{"compound": "Mg6InGa5", "space_group": "C2/m", "method": "PBEsol", "lowest zone-center optical phonon frequency (negative if imaginary) [cm^-1]": 43.50}
{"compound": "Sc5Sb4S", "space_group": "I4/mmm", "method": "PET-MAD-S 1.6 (machine-learned potential)", "lowest zone-center optical phonon frequency (negative if imaginary) [cm^-1]": 31.51}
{"compound": "Hf2N2Se", "space_group": "Immm", "method": "SevenNet-l3i5 (machine-learned potential)", "lowest zone-center optical phonon frequency (negative if imaginary) [cm^-1]": 25.63}
{"compound": "LaY2ScO6", "space_group": "Cm", "method": "SevenNet-0 (machine-learned potential)", "lowest zone-center optical phonon frequency (negative if imaginary) [cm^-1]": 85.23}
{"compound": "TiGa2F8", "space_group": "C2/m", "method": "PET-MAD-S 1.6 (machine-learned potential)", "lowest zone-center optical phonon frequency (negative if imaginary) [cm^-1]": 35.64}
{"compound": "Au3InGaSb", "space_group": "P21/m", "method": "MACE-MPA-0 (machine-learned potential)", "lowest zone-center optical phonon frequency (negative if imaginary) [cm^-1]": 32.03}
{"compound": "CrIr5", "space_group": "Amm2", "method": "r2SCAN", "lowest zone-center optical phonon frequency (negative if imaginary) [cm^-1]": 74.33}
{"compound": "CaY2Au2CuIn3", "space_group": "Amm2", "method": "PET-OMat-S (machine-learned potential)", "lowest zone-center optical phonon frequency (negative if imaginary) [cm^-1]": 74.32}
{"compound": "CdHg3Se2Te2", "space_group": "R3m", "method": "PBEsol", "lowest zone-center optical phonon frequency (negative if imaginary) [cm^-1]": 18.22}
{"compound": "Ca3Pd2Au7", "space_group": "C2/m", "method": "PBEsol", "remark": "doubtful: it relaxed to a cell whose proportions differ from the given one's by over 8%", "lowest zone-center optical phonon frequency (negative if imaginary) [cm^-1]": 35.79}
{"compound": "Sr6Rh2Ag", "space_group": "P-31m", "method": "PBEsol", "lowest zone-center optical phonon frequency (negative if imaginary) [cm^-1]": 46.47}
{"compound": "Hf2Zr3C2N3", "space_group": "I4/mmm", "method": "PBEsol", "lowest zone-center optical phonon frequency (negative if imaginary) [cm^-1]": 96.80}
{"compound": "BaTiRhP2", "space_group": "I-4m2", "method": "PET-MAD-S 1.6 (machine-learned potential)", "lowest zone-center optical phonon frequency (negative if imaginary) [cm^-1]": 84.42}
{"compound": "FrK2As", "space_group": "Fm-3m", "method": "PBEsol", "lowest zone-center optical phonon frequency (negative if imaginary) [cm^-1]": 46.62}
{"compound": "La2PtCuGe4", "space_group": "Amm2", "method": "PBEsol", "lowest zone-center optical phonon frequency (negative if imaginary) [cm^-1]": 47.40}
{"compound": "TaCu5", "space_group": "P4/mmm", "method": "EAM (force field)", "lowest zone-center optical phonon frequency (negative if imaginary) [cm^-1]": 75.62}
{"compound": "TaNi", "space_group": "P4/nmm", "method": "MACE-MPA-0 (machine-learned potential)", "lowest zone-center optical phonon frequency (negative if imaginary) [cm^-1]": 90.14}
{"compound": "IrPdGe2", "space_group": "Pmn21", "method": "PBEsol", "lowest zone-center optical phonon frequency (negative if imaginary) [cm^-1]": 78.05}
{"compound": "ScHfZn2", "space_group": "P4/mmm", "method": "SevenNet-l3i5 (machine-learned potential)", "lowest zone-center optical phonon frequency (negative if imaginary) [cm^-1]": 106.2}
{"compound": "In4PAs3", "space_group": "Pmn21", "method": "PET-MAD-S 1.6 (machine-learned potential)", "lowest zone-center optical phonon frequency (negative if imaginary) [cm^-1]": 30.93}
{"compound": "In3Al2P3Sb2", "space_group": "Cm", "method": "PBEsol", "lowest zone-center optical phonon frequency (negative if imaginary) [cm^-1]": 34.97}
{"compound": "Hf2MoPd", "space_group": "P4/mmm", "method": "PBEsol", "lowest zone-center optical phonon frequency (negative if imaginary) [cm^-1]": 82.06}
{"compound": "Cu2GeSSe2", "space_group": "Cmc21", "method": "PBEsol", "lowest zone-center optical phonon frequency (negative if imaginary) [cm^-1]": 50.19}
{"compound": "AgSO4", "space_group": "I-4", "method": "LDA", "lowest zone-center optical phonon frequency (negative if imaginary) [cm^-1]": 31.55}
{"compound": "SrPdNiGa5", "space_group": "Imm2", "method": "PBEsol", "lowest zone-center optical phonon frequency (negative if imaginary) [cm^-1]": 54.72}
{"compound": "In2Ti2O7", "space_group": "C2/m", "method": "PBEsol", "lowest zone-center optical phonon frequency (negative if imaginary) [cm^-1]": 100.8, "⟨ε∞⟩": 4.551, "n_avg (long-wavelength limit, mean over directions)": 2.133}
{"compound": "Sc3AgIn2", "space_group": "P-3m1", "method": "PET-OMat-S (machine-learned potential)", "lowest zone-center optical phonon frequency (negative if imaginary) [cm^-1]": 41.46}
{"compound": "Ca2Cu3", "space_group": "P-3m1", "method": "PET-MAD-S 1.6 (machine-learned potential)", "lowest zone-center optical phonon frequency (negative if imaginary) [cm^-1]": 88.04}
{"compound": "KLiMnCl6", "space_group": "P312", "method": "PET-OMat-S (machine-learned potential)", "lowest zone-center optical phonon frequency (negative if imaginary) [cm^-1]": 49.65}
{"compound": "LaIrAl", "space_group": "Pnma", "method": "PBEsol", "lowest zone-center optical phonon frequency (negative if imaginary) [cm^-1]": 60.07}
{"compound": "Co2PtPd", "space_group": "P4/mmm", "method": "SevenNet-l3i5 (machine-learned potential)", "lowest zone-center optical phonon frequency (negative if imaginary) [cm^-1]": 52.33}
{"compound": "YScCSe", "space_group": "P63mc", "method": "PET-OMat-S (machine-learned potential)", "lowest zone-center optical phonon frequency (negative if imaginary) [cm^-1]": 76.10}